First-principles data

Compound, Symmetry, System, Method, Result, experimental value
Th5N4H8, #15, -, DFT-r2SCAN, mass per unit volume 8.93 g/cm³; cohesive energy per atom 5.15 eV per atom, -
La2O3, P42/nmc, -, DFT-r2SCAN, mass per unit volume 5.89 g/cm³; cohesive energy per atom 6.92 eV per atom, "La2O3 (P-3m1): cohesive energy = 7.04 eV per atom; La2O3 (hexagonal La2O3 type, P-3m1): density = 6.57 g/cm³ (X-ray density from lattice constants, X-ray diffraction)"
Ni2GaGe, #4, -, DFT-r2SCAN, mass per unit volume 8.71 g/cm³; formation energy ΔEcp relative to the most competing phases 61 meV per atom; cohesive energy per atom 4.28 eV per atom; density of states at the Fermi energy 0.42 per eV per atom, -
Mo6ZnGa3N2, R32, -, DFT-r2SCAN, mass per unit volume 9.26 g/cm³; formation energy ΔEcp relative to the most competing phases 123 meV per atom; cohesive energy per atom 4.64 eV per atom; density of states at the Fermi energy 0.71 per eV per atom, -
SrMgTe2, #62, -, r2SCAN+rVV10, mass per unit volume 4.71 g/cm³; formation energy ΔEcp relative to the most competing phases 76 meV per atom; cohesive energy per atom 3.65 eV per atom, -
CsTa16C8P4Se8, P-6m2, -, DFT-r2SCAN, mass per unit volume 9.49 g/cm³, -
Mo3Al2B12, Cmmm, -, DFT-r2SCAN, mass per unit volume 5.11 g/cm³; formation energy ΔEcp relative to the most competing phases 77 meV per atom; cohesive energy per atom 5.97 eV per atom; density of states at the Fermi energy 0.16 per eV per atom, -
CuInSnS4 thiospinel, #74, -, DFT-r2SCAN, mass per unit volume 4.85 g/cm³; formation energy ΔEcp relative to the most competing phases -17 meV per atom; cohesive energy per atom 3.65 eV per atom, "CuInSnS4 (cubic, Fd-3m): density = 4.906 g/cm³ (calculated from X-ray cell)"
Li48MoO22N, #6, -, DFT-r2SCAN, mass per unit volume 2.26 g/cm³; formation energy ΔEcp relative to the most competing phases 200 meV per atom; cohesive energy per atom 3.71 eV per atom, -
Rb2PtSe2, #71, -, r2SCAN+rVV10, mass per unit volume 6.06 g/cm³; formation energy ΔEcp relative to the most competing phases -93 meV per atom; cohesive energy per atom 3.69 eV per atom, -
Sr2PbSnTe4, R-3m, -, DFT-r2SCAN, mass per unit volume 5.83 g/cm³; formation energy ΔEcp relative to the most competing phases 42 meV per atom; cohesive energy per atom 3.51 eV per atom, -
SrAl2ThO6, Fm-3m, -, DFT-r2SCAN, mass per unit volume 7.35 g/cm³; cohesive energy per atom 6.71 eV per atom, -
Sc2NiGe6, Cmce, -, BEEF-vdW, mass per unit volume 5.99 g/cm³; density of states at the Fermi energy 0.25 per eV per atom, -
Ba3Ge4Se, P63mc, -, DFT-r2SCAN, mass per unit volume 4.92 g/cm³; formation energy ΔEcp relative to the most competing phases 141 meV per atom; cohesive energy per atom 3.95 eV per atom, -
ZnGa2SiAs4, P-42m, -, DFT-r2SCAN, mass per unit volume 5.01 g/cm³; cohesive energy per atom 3.26 eV per atom, -
RbScZr2O2N2, #160, -, DFT-r2SCAN, mass per unit volume 5.78 g/cm³; formation energy ΔEcp relative to the most competing phases 79 meV per atom; cohesive energy per atom 6.32 eV per atom; density of states at the Fermi energy 0.17 per eV per atom, -
Ti15Ga5Sn4, #46, -, DFT-r2SCAN, mass per unit volume 6.14 g/cm³; formation energy ΔEcp relative to the most competing phases 6 meV per atom; cohesive energy per atom 4.53 eV per atom; density of states at the Fermi energy 0.74 per eV per atom, -
K4Mn15Se21, #12, -, DFT-r2SCAN, mass per unit volume 4.84 g/cm³; formation energy ΔEcp relative to the most competing phases 44 meV per atom; cohesive energy per atom 3.55 eV per atom; density of states at the Fermi energy 0.37 per eV per atom, -
Cs7Pt4AuBr8Cl16, Cmm2, -, HSEsol, mass per unit volume 4.54 g/cm³; formation energy ΔEcp relative to the most competing phases 37 meV per atom, -
Ba3La5Ga12, #166, -, r2SCAN+rVV10, mass per unit volume 5.71 g/cm³; cohesive energy per atom 3.91 eV per atom; density of states at the Fermi energy 0.575 per eV per atom, -
BaO2, P42/mnm, -, DFT-r2SCAN, mass per unit volume 5.20 g/cm³; formation energy ΔEcp relative to the most competing phases 69 meV per atom; cohesive energy per atom 4.59 eV per atom, "BaO2 (tetragonal, I4/mmm): density = 5.43 g/cm³"
Al3RuO6, #155, -, DFT-r2SCAN, mass per unit volume 5.13 g/cm³; formation energy ΔEcp relative to the most competing phases 72 meV per atom; cohesive energy per atom 6.09 eV per atom, -
GaGeIr2O8, #71, -, DFT-r2SCAN, mass per unit volume 8.87 g/cm³; formation energy ΔEcp relative to the most competing phases 45 meV per atom; cohesive energy per atom 4.96 eV per atom; density of states at the Fermi energy 0.24 per eV per atom, -
rubidium peroxide (Rb2O2), #189, -, DFT-r2SCAN, mass per unit volume 4.01 g/cm³; formation energy ΔEcp relative to the most competing phases 33 meV per atom; cohesive energy per atom 2.87 eV per atom, "Rb2O2 (orthorhombic, Immm): density = 3.65 g/cm³"
PbTi4Ge6MoF32, #6, -, r2SCAN+U+rVV10, mass per unit volume 3.92 g/cm³; formation energy ΔEcp relative to the most competing phases 69 meV per atom, -
TiVO4, #12, -, r2SCAN+U, mass per unit volume 3.84 g/cm³; formation energy ΔEcp relative to the most competing phases 5 meV per atom, -
Ta7Nb2Au4C6, #10, -, DFT-r2SCAN, mass per unit volume 14.52 g/cm³; formation energy ΔEcp relative to the most competing phases 43 meV per atom; density of states at the Fermi energy 0.33 per eV per atom, -
Pb7BiTe8, Fm-3m, no spin, r2SCAN+rVV10, mass per unit volume 8.17 g/cm³; cohesive energy per atom 3.18 eV per atom; density of states at the Fermi energy 0.335 per eV per atom, -
Na2TaNbTe4, #59, -, r2SCAN+rVV10, mass per unit volume 6.91 g/cm³; formation energy ΔEcp relative to the most competing phases 24 meV per atom; cohesive energy per atom 4.09 eV per atom, -
SrZnHf2O6, #148, -, DFT-r2SCAN, mass per unit volume 7.68 g/cm³; formation energy ΔEcp relative to the most competing phases 115 meV per atom; cohesive energy per atom 6.48 eV per atom, -
UVO3(AsO4)(SeO4), #2, -, r2SCAN+D4, mass per unit volume 4.26 g/cm³; formation energy ΔEcp relative to the most competing phases 71 meV per atom, -
Sc7In3S12, #11, -, r2SCAN+rVV10, mass per unit volume 3.55 g/cm³; formation energy ΔEcp relative to the most competing phases 24 meV per atom; cohesive energy per atom 5.21 eV per atom, -